Simulation summary

crystal  space group  system  method  remark  base-10 logarithm of the permeability in atoms per meter per second at 100 °C  base-10 logarithm of the permeability in atoms per meter per second at 400 °C  base-10 logarithm of the permeability in atoms per meter per second at 800 °C
Ir  Fm-3m  F migration by the interstitial mechanism, under 1 bar each of HF and H2, as if the solution stayed dilute and no compound formed  r2SCAN+rVV10 + harmonic transition-state theory on rescaled r2SCAN geometries and vibrations  not checked against measurements  -95.8  -45.0  -21.4